Simulation summary

Compound  Symmetry  System  Functional  Remark  Result
Mn substitution for Si at the Σ11 (113)[1-10] symmetric tilt GB in fluorite NiSi2  -  most stable solute configuration, Γ = 1/0.72 atoms/nm²  r2SCAN meta-GGA  -  shortest Mn-Si distance from the solute 2.38 Å; shortest Mn-Ni distance from the solute 2.52 Å; Bader charge of the Mn solute 0.76 e; Hirshfeld magnetic moment of the Mn solute 3.53 μB; Voronoi volume of the Mn solute 15.1 Å³
Si2N2O  Cmc2_1  nearest-neighbor B_{Si}–P_{Si} pair, charge +1, spin 1/2, about C1 symmetry, nucleus: N with 1 B at 1.66 Å and 2 Si at 1.81 to 1.82 Å, with the most spin  PBEsol on HSE06 geometries  not fully relaxed  isotropic ¹⁴N hyperfine coupling a 15.0 MHz; axial ¹⁴N hyperfine coupling b (A∥ = a + 2b) 24.8 MHz; quadrupole coupling eQVzz/h of ¹⁴N 1.46 MHz; net spin on the atom (in its Voronoi cell) 0.523 electrons
ZrN (zirconium nitride)  Fm-3m  Nb_{Zr}  PBEsol on r2SCAN geometries  not checked against measurements  solution energy (against bulk Nb and bulk Zr) 1.52 eV
the aqueous cleavage of the In-Sb bond of In(OH)2(H2O)-SbH2 (a cluster model of InSb) by water  -  3 further explicit waters, in pure water, an alternative to the lowest path found, hydrolysis  PBE0-D3(BJ)/SMD//B3LYP-D4  this method missed its lab check; rough, as a constrained structure stands in for a saddle; the metal has fewer neighbors than in many solids, so may react far more easily than its film; the metal may hold too few waters; ωB97M-V's barriers on metals are below measured ones  Gibbs energy barrier at 25 °C (largest rise from the reactants or any minimum reached first) 123.3 kJ/mol
monoclinic HfO2  P21/c  Ca on Hf's site next to interstitial F, net spin 0 μB at charge -1 and 1 μB at charge -2  DD-r2SCAN  the same atoms are lower as another defect; a lower electronic state was found; it has rearranged away from the named sites; one charge is never the lowest (negative U); the host also self-traps holes; such values missed their lab check  vertical emission energy if radiative (hole capture at charge -2) 0.05 eV
Ru-substituting W at the [001] symmetric tilt Σ5 (210) grain boundary in CsCl-type RuAl  -  solute coverage of one atom per 1.19 nm²  RPBE  not checked against measurements  Rice-Wang change in the work of separation per solute atom (negative if embrittling) (solute at its most stable site on either fracture surface) -0.41 eV
an extra Sr atom in amorphous Si2N2O  -  charge +1, Fermi level at mid-gap, mean over cells' lowest sites  r2SCAN+rVV10 on r2SCAN geometries  not checked against measurements; a learned potential made the glass; charge or spin leaves the guest in some cells; the guest binds to a flaw of the glass in some cells  solution energy (against bulk Sr) -2.02 eV; solution energy (against a free Sr atom) -4.00 eV
amorphous InGaZnO4 (a-InGaZnO4)  -  In atom (with a share of the trapped electrons; neighbours O at 2.21, 2.25, 2.26 and 2.28 Å; nearest metal In at 2.83 Å; 1.59 Å from the defect) at an O vacancy with one H 3.5 Å away (charge -1; as H on metal; the missing O was bonded to 3 In and 1 Ga; the metals nearest to the vacant site are In at 1.6 Å, In at 1.8 Å, In at 2.2 Å, Zn at 3.5 Å and Ga at 3.6 Å)  r2SCAN meta-GGA  such values missed their lab check, which had only other elements; a learned potential made the glass; metals trap two of the electrons, and in HSE06 such forms are almost never as stable as charge +1  quadrupole coupling C_Q of ¹¹⁵In -202 MHz; field-gradient asymmetry η 0.47
zinc-blende SiGe  -  Mn_{Si}, an ordered alloy, charge -1, spin 2, about Cs symmetry, nucleus: Si with 4 Ge at 2.39 to 2.41 Å, 3.94 Å from the atom with the most spin, mean of 2 alike  HSE06 hybrid DFT  may be spin-contaminated; the isotropic part lacks core polarization  principal ²⁹Si hyperfine value (smallest in size) -3.59 MHz; principal ²⁹Si hyperfine value (middle in size) -4.11 MHz; principal ²⁹Si hyperfine value (largest in size) -4.61 MHz
Ge on Si's site near the interface of SiO2 on Si0.75Ge0.25(001) strained to Si  -  z = 1.2 Å into a-SiO2 (z = 0 at interface 1), bonding neighbors: 4 O  HISS  one site in one model; shallow levels aren't counted  stable charge across the gap of Si0.75Ge0.25 0.00 e
hexagonal GaN  -  nearest-neighbor Cd_{Ga}–Ge_{Ga} pair, charge +1, spin 1/2, about C1 symmetry, nucleus: Ga with 4 N at 1.93 to 1.95 Å, 1.95 Å from the atom with the most spin, the lower in isotropic coupling's size of 2 such  PBEsol on HSE06 geometries  -  quadrupole coupling eQVzz/h of ⁶⁹Ga 10.3 MHz; net spin on the atom (in its Voronoi cell) -0.001 electrons
product complex for the gas-phase ligand-exchange reaction WH(O)F3 + AlH3 → WH2(O)F2 + AlH2F  -  in the singlet electronic state  PBE0-D3(BJ)//ωB97X-D3(BJ) (ωB97X-V for some structures)  not checked against measurements  enthalpy at 298 K relative to the separated reactants -231.2 kJ/mol
C-type Y2O3  -  nearest-neighbor Ca_{Y}–F_{O} pair, charge -1, spin 1/2, on the Y site with 6 O at a mean 2.28 Å, about C1 symmetry, nucleus: Ca with 5 O at 2.27 to 2.38 Å and 1 F at 2.30 Å, part of the defect, 4.24 Å from the atom with the most spin  PBEsol on HSE06 geometries  the isotropic part lacks core polarization  isotropic ⁴³Ca hyperfine coupling a -3.47 MHz; axial ⁴³Ca hyperfine coupling b (A∥ = a + 2b) -0.08 MHz
COOH on the (321) surface of molybdenum precovered with 3.0 (CH3)3CN species per nm²  -  A = 1.67 nm²  optB88-vdW//rev-vdW-DF2  the same calculation in rev-vdW-DF2 missed its lab check on clean surfaces; the layer rearranges into a lower form than its reference; the search may have missed a lower arrangement of the layer  formation energy (against H2O(g), CH4(g) and H2(g)) 0.59 eV
4-atom Re cluster on θ-TaN(0001) with a full layer of NH in the sites of the next N  -  lowest-energy isomer identified, without surface reaction  DFT (PBEsol)  the same calculation in r2SCAN+rVV10 missed its lab check; rests on an intact structure that is metastable against reacting with the surface; an idealized termination  binding energy per atom against isolated adatoms (positive if bound) 1.24 eV; energy to detach one atom as an isolated adatom 0.77 eV; energy per atom relative to the bulk metal 3.48 eV; binding energy per atom against free atoms (positive if bound) 5.31 eV; energy to split into adsorbed clusters of 2 and 2 atoms 2.56 eV
Ti5Si3  P63/mcm  K migration by the vacancy mechanism, on Ti's site, paired with a vacancy of Ti, rich limits set by the pure elements or spontaneous vacancies, ignoring other compounds  r2SCAN meta-GGA  this method missed its lab check; diffusion in real samples may be far faster  activation energy of diffusion with equilibrium vacancies (Ti-rich) 5.31 eV; activation energy of diffusion with equilibrium vacancies (Si-rich) 4.00 eV
metal-ferroelectric-metal stack of (111)-oriented Pca2_1 Hf0.5Zr0.5O2 and Ir(111) electrodes at zero bias  -  6 cation planes thick, ordered alloy, fcc Ir strained to fit the film, abrupt single-domain model, polarization counted from cubic fluorite, with 1/2 F added for each outermost cation at its top interface, polarized away from the top interface  LDA on r2SCAN+rVV10 geometries  not checked against measurements  shift of the top interface's electron barrier from the stoichiometric interface's 0.20 eV
NiO(100) at zero adsorbate coverage  -  etch step NF3(g) → F (on 1 Ni) + NF2 (on 1 Ni) (NF3 breaking its N-F bond), cell area 1.38 nm²  rev-vdW-DF2//r2SCAN+rVV10  not checked against measurements; no Hubbard U  adsorption energy before reaction (negative if bound) -0.41 eV; reaction energy (from the separated reactants to the product) -1.81 eV
a shorted capacitor of wurtzite Al0.67Sc0.33N (0001) between Mo(110) electrodes  -  8 cation planes thick, ordered alloy with zigzag chains of the rarer cation, bcc Mo strained to fit the film, abrupt single-domain model, with W in place of the metal of the electrode's first plane at its top interface, polarized toward the top interface, planes counted from the interface that the polarization points away from  r2SCAN+rVV10  not checked against measurements  out-of-plane polar cation-anion offset in cation plane 7 0.52 Å; out-of-plane polar cation-anion offset in cation plane 8 0.55 Å
MoP (molybdenum phosphide)  P-6m2  Ge_{P}  PBEsol on r2SCAN geometries  not checked against measurements  solution energy (against bulk Ge and bulk P) 1.29 eV
BP (F-43m) with 6.25% of the B atoms replaced by Be (2.7×10²¹ cm⁻³)  -  neutral dopants arranged periodically, fixed undoped r2SCAN cell, without spin-orbit interaction  r2SCAN meta-GGA  not checked against measurements  number of free holes per dopant 1
β-Ga2O3  C2/m  Be on Ga's site next to Cl on O's site, charge +1, spin 1/2, on the Ga site with 4 O at a mean 1.84 Å and the O site with 3 Ga at a mean 1.91 Å, about C1 symmetry, nucleus: Ga with 6 O at 1.91 to 2.10 Å, 2.1 Å from the atom with the most spin  HSE06 hybrid DFT  the sign means little, as η is near 1  quadrupole coupling eQVzz/h of ⁶⁹Ga 14.1 MHz; field-gradient asymmetry η 0.96
α-cristobalite SiO2(101) with a single-silanol density of 4.9 nm⁻²  -  reaction O-H* + ZrCp(NMe2)3 → O-Zr(NMe2)3* + CpH (first ligand exchange), simulation cell of area 1.63 nm²  HSE06-D3(BJ)//r2SCAN+rVV10 with a ωB97M-V cluster correction  not checked against measurements; includes a rearrangement after desorption; other bonds change too  desorption energy of the gaseous product -0.69 eV
gas-phase dissociation ScCl3(thf)⁺ → ScCl2(thf)⁺ + Cl  -  thf: tetrahydrofuran  ωB97M-V//ωB97X-D3(BJ)  not checked against measurements  dissociation energy at 0 K 1.27 eV